With optB88-vdW//r2SCAN+rVV10, we obtain for the reaction Hf(NMe2)4 → C8H23HfN4* + H* (by C-H scission, on the surface's metal atoms; Hf(NMe2)4 = tetrakis(dimethylamido)hafnium) at a full inhibitor layer of aniline (bound by aniline → C6H6N* + ½ H2; 3.5 per nm²), less one molecule per cell, on W(110)-(2×1)-O (0.5 ML, threefold hollow sites) (lateral cell area: 1.70 nm²) (remark: not checked against measurements) a transition-state energy (relative to the separated reactants) of -0.85 eV, an activation barrier (from the adsorbed state) of 0.46 eV and a shift of the transition-state energy by the inhibitor (inhibited less uninhibited surface, each at its best site) of 1.32 eV.
Calculations on the reaction Ru(tmm)(CO)3 → Ru(tmm)(CO)2* + CO* (Ru(tmm)(CO)3 = tricarbonyl(trimethylenemethane)ruthenium) on Cu(100) (clean surface) (lateral cell area: 1.01 nm²) with RPBE//r2SCAN+rVV10 (remark: r2SCAN+rVV10 missed its lab check on barriers; a higher saddle may lie on the way) yield a transition-state energy (relative to the separated reactants) of 1.54 eV.
Calculations on the reaction Hf(NMe2)4 → C8H23HfN4* + H* (by C-H scission; Hf(NMe2)4 = tetrakis(dimethylamido)hafnium) at a full inhibitor layer of CF3C2H4SH (bound by CF3C2H4SH → C3H4SF3* + ½ H2; 5.7 per nm²), less one molecule per cell, on bare Ru(0001) (1.57 nm² cell) with rev-vdW-DF2//r2SCAN+rVV10 (remark: not checked against measurements; an unconfirmed saddle; the reference layer relaxed to a lower form) yield a transition-state energy (relative to the separated reactants) of 1.57 eV, an activation barrier (from the adsorbed state) of 2.00 eV and a shift of the transition-state energy by the inhibitor (inhibited less uninhibited surface, each at its best site) of 4.40 eV.
With r2SCAN+rVV10, we obtain for the reaction Ru(acac)2(CO)2 → C12H13O6Ru* + H* (by C-H scission, with the H going to the surface's N; Ru(acac)2(CO)2 = bis(acetylacetonato)dicarbonylruthenium) at a full inhibitor layer of aniline (bound by aniline → C6H6N* + ½ H2; 4.5 per nm²) on bare TiN(100) surface (lateral cell area: 1.78 nm²) (remark: not checked against measurements; from a constrained structure, not a true saddle) a transition-state energy (relative to the separated reactants) of 3.56 eV, an activation barrier (from the adsorbed state) of 4.20 eV and a shift of the transition-state energy by the inhibitor (inhibited less uninhibited surface, each at its best site) of 5.81 eV.
With HSE06-D3(BJ)//r2SCAN+rVV10, we obtain for the reaction O-[C3H9Si]* + InCp → O-In* + [C3H9Si]C5H5 (InCp = (cyclopentadienyl)indium) at a full inhibitor layer of (dimethylamino)trimethylsilane (bound by SiMe3(NMe2) + H* → SiC3H9* + C2H7N; 2.5 per nm²), less one molecule per cell, on amorphous HfO$_{2}$ with 6.7×10¹⁴ OH/cm² (lateral cell area: 1.19 nm²) (remark: not checked against measurements; one patch of a glass that a learned potential made) a transition-state energy (relative to the separated reactants) of 1.91 eV, an activation barrier (from the adsorbed state) of 2.82 eV, a reaction energy (from the separated reactants to the adsorbed products) of 0.84 eV and a reaction energy (from the separated reactants to the separated products) of 1.55 eV.
With optB88-vdW//r2SCAN+rVV10, we obtain for the reaction O-H* + CoCp(CO)2 → O-Co(CO)2* + CpH (CoCp(CO)2 = dicarbonyl(cyclopentadienyl)cobalt) at a full inhibitor layer of bis(dimethylamino)dimethylsilane (bound by SiMe2(NMe2)2 + H* → SiC4H12N* + C2H7N; 2.1 per nm²), less one molecule per cell, on amorphous SiO$_{2}$ with 4.1×10¹⁴ OH/cm² (lateral cell area: 1.45 nm²) (remark: not checked against measurements; one patch of a glass that a learned potential made; the reference layer relaxed to a lower form; the slab has a lower form) a transition-state energy (relative to the separated reactants) of 1.13 eV, an activation barrier (from the adsorbed state) of 2.00 eV, a shift of the transition-state energy by the inhibitor (inhibited less uninhibited surface, each at its best site) of 0.34 eV, a reaction energy (from the separated reactants to the adsorbed products) of 0.21 eV and a reaction energy (from the separated reactants to the separated products) of 0.94 eV.